Calculated properties

We ran r2SCAN on a free-standing 1.09 nm thick (112) film of tetragonal NbP [No. 109] (10 atomic layers, unlike faces with the top one Nb-terminated, with 3.4 O atoms/nm² adsorbed in an ordered layer on the top face, 300 K, current along [1-10]) (remark: not checked against measurements) and found that its ballistic Landauer conductance per unit width at μ − E_F = -0.2 eV is 1.54 G₀/nm, its ballistic Landauer conductance per unit width at μ − E_F = -0.1 eV is 1.53 G₀/nm, its ballistic Landauer conductance per unit width at μ − E_F = +0.1 eV is 2.10 G₀/nm and its ballistic Landauer conductance per unit width at μ − E_F = +0.2 eV is 2.98 G₀/nm.
We ran PBEsol on rescaled r²SCAN geometries on a free-standing 0.69 nm thick (100) film of tetragonal NbAs [No. 109] (4 atomic layers, with 2.4 O atoms/nm² adsorbed in an ordered layer on the top face, 300 K, current along [001]) (remark: not checked against measurements; a slightly lower magnetic state may exist) and found that its ballistic Landauer conductance per unit width at μ − E_F = -0.2 eV is 1.13 G₀/nm, its ballistic Landauer conductance per unit width at μ − E_F = -0.1 eV is 1.01 G₀/nm, its ballistic Landauer conductance per unit width at μ − E_F = +0.1 eV is 1.45 G₀/nm and its ballistic Landauer conductance per unit width at μ − E_F = +0.2 eV is 1.84 G₀/nm.
We ran PBEsol on rescaled r²SCAN geometries on a free-standing 0.68 nm thick (11-20) film of hexagonal Ru [No. 194] (5 atomic layers, with 5 Cl atoms/nm² adsorbed in an ordered layer on the top face, 300 K, current along [1-100]) (remark: not checked against measurements; functionals differ widely on its moments) and found that its ballistic Landauer conductance per unit width at μ − E_F = -0.2 eV is 6.62 G₀/nm, its ballistic Landauer conductance per unit width at μ − E_F = -0.1 eV is 6.41 G₀/nm, its ballistic Landauer conductance per unit width at μ − E_F = +0.1 eV is 6.07 G₀/nm and its ballistic Landauer conductance per unit width at μ − E_F = +0.2 eV is 6.50 G₀/nm.
When a free-standing 4.96 nm thick (010) film of orthorhombic TiSi2 [No. 63] (36 atomic layers, both faces Si-terminated and cut 1.99 Å above the next Ti layer, 300 K, current along [001]) is calculated with PBEsol on rescaled r²SCAN geometries (remark: not checked against measurements), the ballistic Landauer conductance per unit width at μ − E_F = -0.2 eV is 26.6 G₀/nm, the ballistic Landauer conductance per unit width at μ − E_F = -0.1 eV is 26.6 G₀/nm, the ballistic Landauer conductance per unit width at μ − E_F = +0.1 eV is 25.0 G₀/nm and the ballistic Landauer conductance per unit width at μ − E_F = +0.2 eV is 24.6 G₀/nm.
We ran RPBE on rescaled PBEsol geometries on a free-standing 0.49 nm thick (110) film of cubic Ni [No. 225] (4 atomic layers, 300 K, current along [001]) (remark: not checked against measurements) and found that its ballistic Landauer conductance per unit width at μ − E_F = -0.2 eV is 8.73 G₀/nm, its ballistic Landauer conductance per unit width at μ − E_F = -0.1 eV is 8.13 G₀/nm, its ballistic Landauer conductance per unit width at μ − E_F = +0.1 eV is 9.19 G₀/nm and its ballistic Landauer conductance per unit width at μ − E_F = +0.2 eV is 8.99 G₀/nm.
When a free-standing 0.8 nm thick (100) film of cubic AuAl2 [No. 225] (5 atomic layers, both faces Al-terminated, 300 K, current along [001]) is calculated with PBEsol on rescaled r²SCAN geometries (remark: not checked against measurements), the ballistic conductance per unit width is 10.3 G₀/nm, the ballistic conductance per unit area is 0.993 ×10¹⁵ S/m², the ballistic conductance per area normalized to the bulk value is 1.34 and the conductivity ratio σ/σ_bulk assuming equal, constant relaxation times is 0.937.
We ran RPBE on rescaled r²SCAN geometries on a free-standing 0.73 nm thick (110) film of tetragonal Ta2Si [No. 140] (7 atomic layers, both faces Ta-terminated and cut 0.75 Å above the next Si layer, 300 K, current along [1-1-1]) (remark: not checked against measurements) and found that its ballistic Landauer conductance per unit width at μ − E_F = -0.2 eV is 6.16 G₀/nm, its ballistic Landauer conductance per unit width at μ − E_F = -0.1 eV is 5.20 G₀/nm, its ballistic Landauer conductance per unit width at μ − E_F = +0.1 eV is 5.93 G₀/nm and its ballistic Landauer conductance per unit width at μ − E_F = +0.2 eV is 5.61 G₀/nm.
We ran PBEsol on rescaled r²SCAN geometries on a free-standing 1.24 nm thick (10-10) film of trigonal Ta2N [No. 164] (14 atomic layers, both faces Ta-terminated and cut 0.89 Å above the next Ta layer, 300 K, current along [0001]) (remark: not checked against measurements; functionals differ widely on its moments) and found that its ballistic conductance per unit width is 11.9 G₀/nm, its ballistic conductance per unit area is 0.743 ×10¹⁵ S/m², its ballistic conductance per area normalized to the bulk value is 0.815 and its conductivity ratio σ/σ_bulk assuming equal, constant relaxation times is 0.366.
When a free-standing 0.85 nm thick (110) film of cubic OsAl [No. 221] (4 atomic layers, 300 K, current along [1-10]) is calculated with RPBE on rescaled r²SCAN geometries (remark: not checked against measurements), the ballistic conductance per unit width is 10.7 G₀/nm, the ballistic conductance per unit area is 0.963 ×10¹⁵ S/m², the ballistic conductance per area normalized to the bulk value is 0.722 and the conductivity ratio σ/σ_bulk assuming equal, constant relaxation times is 0.537.
We ran PBEsol on rescaled r²SCAN geometries on a free-standing 0.59 nm thick (001) film of tetragonal TaAs [No. 109] (4 atomic layers, unlike faces with the top one Ta-terminated, with 8.4 O atoms/nm² adsorbed in an ordered layer on the top face, 300 K, current along the less conductive in-plane <100> axis) (remark: not checked against measurements) and found that its ballistic Landauer conductance per unit width at μ − E_F = -0.2 eV is 3.50 G₀/nm, its ballistic Landauer conductance per unit width at μ − E_F = -0.1 eV is 2.96 G₀/nm, its ballistic Landauer conductance per unit width at μ − E_F = +0.1 eV is 3.09 G₀/nm and its ballistic Landauer conductance per unit width at μ − E_F = +0.2 eV is 3.23 G₀/nm.
When a free-standing 0.44 nm thick (10-10) film of trigonal Pd2Al3 [No. 164] (4 atomic layers, both faces Al-terminated, 300 K, current along [0001]) is calculated with PBEsol on rescaled r²SCAN geometries (remark: not checked against measurements; very sensitive to the Fermi level), the ballistic Landauer conductance per unit width at μ − E_F = -0.2 eV is 1.04 G₀/nm, the ballistic Landauer conductance per unit width at μ − E_F = -0.1 eV is 0.777 G₀/nm, the ballistic Landauer conductance per unit width at μ − E_F = +0.1 eV is 1.77 G₀/nm and the ballistic Landauer conductance per unit width at μ − E_F = +0.2 eV is 1.92 G₀/nm.
When a free-standing 0.88 nm thick (100) film of cubic TaN [No. 225] (4 atomic layers, 300 K, current along [001]) is calculated with PBEsol + non-self-consistent spin-orbit coupling on rescaled r²SCAN geometries (remark: not checked against measurements), the ballistic conductance per unit width is 14.2 G₀/nm, the ballistic conductance per unit area is 1.26 ×10¹⁵ S/m², the ballistic conductance per area normalized to the bulk value is 0.891 and the conductivity ratio σ/σ_bulk assuming equal, constant relaxation times is 0.838.
When a free-standing 0.17 nm thick (010) film of orthorhombic PdSi [No. 62] (1 atomic layer, 300 K, current along [100]) is calculated with RPBE on rescaled r²SCAN geometries (remark: not checked against measurements; as cut, the layer is separate chains rather than a bonded sheet; partly reconstructed from the ideal cut), the ballistic conductance per unit width is 1.84 G₀/nm, the ballistic conductance per unit area is 0.817 ×10¹⁵ S/m², the ballistic conductance per area normalized to the bulk value is 1.41 and the conductivity ratio σ/σ_bulk assuming equal, constant relaxation times is 0.547.
We ran PBEsol on rescaled r²SCAN geometries on a free-standing 3.89 nm thick (010) film of orthorhombic HfSi2 [No. 63] (26 atomic layers, both faces Si-terminated and cut 2.10 Å above the next Hf layer, 300 K, current along [100]) (remark: not checked against measurements) and found that its ballistic Landauer conductance per unit width at μ − E_F = -0.2 eV is 17.5 G₀/nm, its ballistic Landauer conductance per unit width at μ − E_F = -0.1 eV is 17.2 G₀/nm, its ballistic Landauer conductance per unit width at μ − E_F = +0.1 eV is 18.3 G₀/nm and its ballistic Landauer conductance per unit width at μ − E_F = +0.2 eV is 21.2 G₀/nm.
We ran PBEsol on rescaled r²SCAN geometries on a free-standing 0.2 nm thick (100) film of cubic Nb3Al [No. 223] (1 atomic layer, both faces Al/Nb-terminated, 300 K, current along the more conductive in-plane <100> axis) (remark: not checked against measurements; functionals differ widely on its moments) and found that its ballistic conductance per unit width is 3.15 G₀/nm, its ballistic conductance per unit area is 1.26 ×10¹⁵ S/m², its ballistic conductance per area normalized to the bulk value is 1.30, its conductivity ratio σ/σ_bulk assuming equal, constant relaxation times is 3.51 and its majority-spin ballistic conductance fraction G_maj/(G_maj + G_min) is 32 %.
When a free-standing 0.21 nm thick (110) film of cubic OsSi [No. 221] (1 atomic layer, 300 K, current along [1-10]) is calculated with r2SCAN (remark: not checked against measurements; magnetic here, unlike the bulk, perhaps spuriously), the ballistic Landauer conductance per unit width at μ − E_F = -0.2 eV is 4.03 G₀/nm, the ballistic Landauer conductance per unit width at μ − E_F = -0.1 eV is 4.06 G₀/nm, the ballistic Landauer conductance per unit width at μ − E_F = +0.1 eV is 4.28 G₀/nm and the ballistic Landauer conductance per unit width at μ − E_F = +0.2 eV is 4.38 G₀/nm.
We ran PBEsol + non-self-consistent spin-orbit coupling on rescaled r²SCAN geometries on a free-standing 0.78 nm thick (10-11) film of hexagonal NbSi2 [No. 180] (20 atomic layers, both faces Si-terminated and cut 0.67 Å above the next Si layer, 300 K, current along [1-210]) (remark: not checked against measurements; partly reconstructed from the ideal cut) and found that its ballistic Landauer conductance per unit width at μ − E_F = -0.2 eV is 2.08 G₀/nm, its ballistic Landauer conductance per unit width at μ − E_F = -0.1 eV is 1.61 G₀/nm, its ballistic Landauer conductance per unit width at μ − E_F = +0.1 eV is 1.62 G₀/nm and its ballistic Landauer conductance per unit width at μ − E_F = +0.2 eV is 1.26 G₀/nm.
When a free-standing 1.22 nm thick (100) film of cubic PtAl [No. 198] (10 atomic layers, both faces Al/Pt-terminated and cut 0.92 Å above the next Al/Pt layer, with 4.2 F atoms/nm² adsorbed in an ordered layer on the top face, 300 K, current along the more conductive in-plane <100> axis) is calculated with PBEsol + non-self-consistent spin-orbit coupling on rescaled r²SCAN geometries (remark: not checked against measurements), the ballistic Landauer conductance per unit width at μ − E_F = -0.2 eV is 4.88 G₀/nm, the ballistic Landauer conductance per unit width at μ − E_F = -0.1 eV is 3.63 G₀/nm, the ballistic Landauer conductance per unit width at μ − E_F = +0.1 eV is 4.40 G₀/nm and the ballistic Landauer conductance per unit width at μ − E_F = +0.2 eV is 4.49 G₀/nm.
When a free-standing 2.99 nm thick (10-10) film of Pt2Al3 [P-3m1] (25 atomic layers, both faces Al-terminated, 300 K, current along [0001]) is calculated with PBEsol on rescaled r²SCAN geometries (remark: not checked against measurements), the ballistic Landauer conductance per unit width at μ − E_F = -0.2 eV is 12.0 G₀/nm, the ballistic Landauer conductance per unit width at μ − E_F = -0.1 eV is 10.9 G₀/nm, the ballistic Landauer conductance per unit width at μ − E_F = +0.1 eV is 9.79 G₀/nm and the ballistic Landauer conductance per unit width at μ − E_F = +0.2 eV is 9.31 G₀/nm.
We ran PBEsol + non-self-consistent spin-orbit coupling on rescaled r²SCAN geometries on a free-standing 0.39 nm thick (001) film of tetragonal W2N [No. 141] (6 atomic layers, both faces W-terminated and cut 0.14 Å above the next N layer, 300 K, current along the less conductive in-plane <100> axis) (remark: not checked against measurements) and found that its ballistic Landauer conductance per unit width at μ − E_F = -0.2 eV is 1.90 G₀/nm, its ballistic Landauer conductance per unit width at μ − E_F = -0.1 eV is 1.06 G₀/nm, its ballistic Landauer conductance per unit width at μ − E_F = +0.1 eV is 2.17 G₀/nm and its ballistic Landauer conductance per unit width at μ − E_F = +0.2 eV is 2.39 G₀/nm.
When a free-standing 1.1 nm thick (100) film of tetragonal CuAl2 [No. 140] (11 atomic layers, both faces Al-terminated and cut 1.09 Å above the next Al layer, with 3.5 N atoms/nm² adsorbed in an ordered layer on the top face, 300 K, current along [010]) is calculated with r2SCAN (remark: not checked against measurements; partly reconstructed from the ideal cut), the ballistic Landauer conductance per unit width at μ − E_F = -0.2 eV is 8.19 G₀/nm, the ballistic Landauer conductance per unit width at μ − E_F = -0.1 eV is 8.87 G₀/nm, the ballistic Landauer conductance per unit width at μ − E_F = +0.1 eV is 7.75 G₀/nm and the ballistic Landauer conductance per unit width at μ − E_F = +0.2 eV is 7.75 G₀/nm.
We ran RPBE on rescaled r²SCAN geometries on a free-standing 1.05 nm thick (0001) film of hexagonal VSi2 [No. 180] (5 atomic layers, 300 K, current along [10-10]) (remark: not checked against measurements) and found that its ballistic Landauer conductance per unit width at μ − E_F = -0.2 eV is 5.08 G₀/nm, its ballistic Landauer conductance per unit width at μ − E_F = -0.1 eV is 4.54 G₀/nm, its ballistic Landauer conductance per unit width at μ − E_F = +0.1 eV is 4.84 G₀/nm and its ballistic Landauer conductance per unit width at μ − E_F = +0.2 eV is 5.07 G₀/nm.
When a free-standing 0.68 nm thick (111) film of cubic Pt [No. 225] (3 atomic layers, with 7.5 N atoms/nm² adsorbed in an ordered layer on the top face, 300 K, current along [1-21]) is calculated with RPBE on rescaled PBEsol geometries (remark: not checked against measurements), the ballistic conductance per unit width is 8.95 G₀/nm, the ballistic conductance per unit area is 1.00 ×10¹⁵ S/m², the ballistic conductance per area normalized to the bulk value is 0.491, the conductivity ratio σ/σ_bulk assuming equal, constant relaxation times is 0.333 and the fraction of the adsorbate-free film's ballistic conductance along the same lattice direction is 0.585.
When a free-standing 1.69 nm thick (111) film of cubic HfN [No. 225] (13 atomic layers, both faces Hf-terminated, 300 K, current along [1-21]) is calculated with r2SCAN (remark: not checked against measurements; magnetic here, unlike the bulk, perhaps spuriously; functionals differ widely on its moments), the ballistic Landauer conductance per unit width at μ − E_F = -0.2 eV is 12.7 G₀/nm, the ballistic Landauer conductance per unit width at μ − E_F = -0.1 eV is 12.4 G₀/nm, the ballistic Landauer conductance per unit width at μ − E_F = +0.1 eV is 14.5 G₀/nm and the ballistic Landauer conductance per unit width at μ − E_F = +0.2 eV is 15.0 G₀/nm.